Simulation summary

Compound & Symmetry & System & Theory & Remark & Result \\
\hline
MeCp-precovered Ir(111) (1.9 ligands/nm²) with adsorbed NH2NH & - & supercell area of 1.61 nm² & rev-vdW-DF2 & this method missed its lab check on clean surfaces; the clean surface's cell may differ in width & change in adsorption energy from the clean surface (positive if weaker) 0.53 eV \\
a 6-atom W cluster on Rh(111) & - & lowest form found, unreacted with the surface & RPBE & the same calculation in r2SCAN+rVV10 missed its lab check; a larger cell may hold a lower, longer shape; rests on an intact structure that is metastable against reacting with the surface & energy to detach one atom as an isolated adatom 0.64 eV \\
gaseous ZrFCl3⁺ & - & doublet, cation of: trichlorofluorozirconium & ωB97X-D3(BJ) & - & largest Cl-Zr-F angle 117 degrees \\
amorphous SiO2 with 4.1 OH per 100 Å² of surface & - & reaction O-H* + Ru(dmpd)2 → O-Ru(dmpd)* + Hdmpd (Ru(dmpd)2 = bis(2,4-dimethylpentadienyl)ruthenium) at a full inhibitor layer of bis(dimethylamino)dimethylsilane (bound by SiMe2(NMe2)2 + H* → SiC4H12N* + C2H7N; 2.1 per nm²), surface cell area 1.45 nm² & optB88-vdW//r²SCAN+rVV10 & not checked against measurements; from a constrained structure, not a true saddle; one patch of a glass that a learned potential made; the slab has a lower form & transition-state energy (relative to the separated reactants) 0.61 eV; activation barrier (from the adsorbed state) 1.81 eV; shift of the transition-state energy by the inhibitor (inhibited less uninhibited surface, each at its best site) 0.88 eV \\
wurtzite ZnO alloyed with Be at 16.7% of the cation sites & - & no applied stress, one quasirandom Zn40Be8O48 supercell, single-domain homogeneous reversal by way of the h-BN-type structure & LDA & not checked against measurements & switching barrier 185.4 meV per formula unit; energy of the reversed state relative to the start, with the dopants left in place -0.2 meV per formula unit; spontaneous polarization (half the charge switched along c) 93.4 μC/cm² \\
F interstitial in amorphous In-Ga-Zn-O (In:Ga:Zn = 1:1:4) & - & fluoride when the charge is -1, with F bonds of 2.05 Å to Zn, 2.14 Å to In and 2.18 Å to a second Zn, Fermi level at the CB minimum, μ_F taken from ½F2 & HSE06 (relaxed in HSE06) & a learned potential made the glass; not checked against measurements; one site in one model; includes a lasting rearrangement of the glass & formation energy (charge -1) -3.18 eV \\
slab model of the tetragonal HfO2 (001) surface (P42/nmc, free-standing, 8 cation layers) & - & 3.6 x 3.6 x 5.2 Å reference cell for hkl, uncovered surfaces & one-shot HSE06 on r²SCAN+rVV10 orbitals and geometries & not checked against measurements; the k-mesh can miss a band edge & ionisation energy (mean of both faces) 8.46 eV; electron affinity (mean of both faces) 2.98 eV; calculated band gap (counting any surface states) 5.5 eV \\
amorphous In-Ga mixed oxide with a molar In-to-Ga ratio of 1:1 & - & O atom (bonded to 3 In at 2.00 to 2.13 Å), defect-free quenched configuration #4 & r²SCAN & such values missed their lab check; a learned potential made the glass & quadrupole coupling C_Q of ¹⁷O 4.16 MHz; field-gradient asymmetry η 0.35 \\
CF4 adsorbed on TiN(111), with a full layer of O in the places of the next N, and H on one O in three & - & coverage 1.08 per nm², intact & rev-vdW-DF2 & not checked against measurements; an idealized termination & adsorption energy (negative if bound) -0.21 eV \\
bulk Ge (Fd-3m) containing B_Ge defects at a site fraction of 1.85% (8.1×10²⁰ cm⁻³) & - & periodic array of neutral dopants, at the undoped r2SCAN lattice, conduction band edge taken at L & r²SCAN & not checked against measurements & change from spin-orbit coupling in the Fermi level's depth in the band (undoped host with as many holes in rigid bands) 0.090 eV \\
low-density a-InGaZnO4 (ρ = 5.24 g/cm³) & - & H atom (neighbours Zn at 1.59 Å (which has 3 O), Zn at 1.71 Å (3 O); nearest O at 2.67 and 2.88 Å) at interstitial H (charge -1; as H on metal; nearest metals Zn at 1.6 Å, Zn at 1.7 Å, In at 3.3 Å, Zn at 3.4 Å and Zn at 3.4 Å) & r²SCAN & such values missed their lab check, which had only other elements; a learned potential made the glass; usually not the lowest form at this charge & quadrupole coupling C_Q of ²H 0.079 MHz; field-gradient asymmetry η 0.31 \\
dissociation of adsorbed CH3OH into adsorbed CH3O and H on Ru(0001) at an EtCp precoverage of 1.9 nm⁻² & - & supercell area of 1.59 nm² & optB88-vdW//rev-vdW-DF2 & the same calculation in rev-vdW-DF2 missed its lab check on clean surfaces' barriers & activation barrier from the adsorbed reactant 0.65 eV; reverse activation barrier from the separately adsorbed products 1.31 eV \\
molybdenum & Im-3m & [010] step on the (100) surface, 8-fold coordinated Mo atom (neighbors within 3.25 Å) on the stepped (701) surface with 10.9 Å wide terraces and unreconstructed single-layer steps & GGA-PBEsol & - & outward displacement from the bulk site (normal to the vicinal surface) -0.21 Å; mean change in its bond lengths from the bulk -3.4 %; centre of its occupied d states (relative to the Fermi level) -2.09 eV \\
hafnium silicate & I4_1/amd & missing oxygen atom neighboring nitrogen at the oxygen position, charge 0, spin 1/2, about Cs symmetry, nucleus: Hf with 1 N at 2.11 Å and 7 O at 2.12 to 2.33 Å, 3.54 Å from the atom with the most spin & DD-PBE0 on HSE06 geometries & this charge is never the stable one; the isotropic part lacks core polarization & isotropic ¹⁷⁷Hf hyperfine coupling a 64.6 MHz; axial ¹⁷⁷Hf hyperfine coupling b (A∥ = a + 2b) 3.75 MHz \\
AgCa2Pd2 & Immm & r2SCAN-relaxed structure, a < b < c & HSE & - & product ρλ of resistivity and mean free path (constant mean free path, along a) 15.1 ×10⁻¹⁶ Ω m²; product ρλ of resistivity and mean free path (constant mean free path, along b) 15.5 ×10⁻¹⁶ Ω m²; product ρλ of resistivity and mean free path (constant mean free path, along c) 20.5 ×10⁻¹⁶ Ω m²; product ρλ of resistivity and mean free path (constant mean free path, from the conductivity's mean over directions) 16.7 ×10⁻¹⁶ Ω m² \\
an antiparallel bilayer of PtS2 in AbC CbA stacking & - & at -2% biaxial strain, sites lettered from the bottom, anions in capitals & LDA & not checked against measurements & energy relative to AbC AcB stacking 97.27 meV per unit cell; interlayer spacing between the facing atomic planes 3.660 Å \\